{"formula": "tantalum(III) nitride (TaN)", "sg": "Fm-3m", "case": "(111) slab, 17.8 Å slab, cut between atomic planes 1.27 Å apart, with Ta outermost on one side and N on the other, reconstructed in a cell of 3.11 × 5.38 Å, on the side cut with Ta outermost, for the Ta atom 0.96 Å below the outermost atom", "xc": "r2SCAN", "remark": "in r2SCAN the structure is unstable, or nearly so, even before it's strained; may depend on the slab's thickness; the slab may have begun to change phase, so it may depend on the thickness; the clean faces are a reconstruction, which may need heat to form; the slab has begun to turn into another phase", "Bader charge [e]": 1.11, "shortest Ta-N distance [Å]": 1.954}
{"formula": "oxidation of the Ge–Si bond in SiGe (modeled by the cluster GeH2(OH)-SiH3) by H2O2 combined with NH3 in aqueous solution", "case": "3 extra explicit H2O, preassociated etchant at 1 mol/L, multistep oxidation", "xc": "LC-ωPBE-D3(BJ)/SMD//B3LYP-D4", "remark": "this method missed its lab check; the change with temperature is unreliable; ωB97M-V's barriers for Ge and SiGe are far above those from measured etch rates", "log10 of the Eyring rate per bond in s⁻¹ (80 °C, 1 mol/L of preassociated etchant)": -3.6}
{"formula": "the Si adatom on Si-terminated C11b MoSi2(112)", "case": "top atoms shifted to the lowest form found in the cut's own cell", "xc": "r2SCAN + transition-state theory with r2SCAN vibrations", "remark": "this method missed its lab check on pure metals' adatoms; a lower path may exist; may depend on the cell's size; this form of the face wouldn't be stable in equilibrium", "log10 of the defect's own diffusion coefficient in cm²/s at 300 °C (along [11-1])": -9.2}
{"formula": "m-zirconium oxide", "case": "Si–La defect pair (Si_{Zr}–La_{Zr}), charge 0, spin 1/2, about C1 symmetry, nucleus: Zr with 7 O at 2.08 to 2.27 Å, 2.27 Å from the atom with the most spin", "xc": "DD-PBE0 on HSE06 geometries", "remark": "a lower, rearranged state exists", "quadrupole coupling eQVzz/h of ⁹¹Zr [MHz]": -35.1, "net spin on the atom (in its Voronoi cell) [electrons]": -0.014}